Computed values

Formula	Case	Method	Remark	Charge state stable throughout the band gap of amorphous In<sub>2</sub>O<sub>3</sub> [e]
O vacancy with 2 La occupying the place of 2 neighboring Hf in the interfacial region of amorphous HfO<sub>2</sub> on amorphous In<sub>2</sub>O<sub>3</sub>	in the amorphous HfO<sub>2</sub>, 2.0 Å away from interface 1	r2SCAN	one site in one model; shallow levels aren't counted	0.00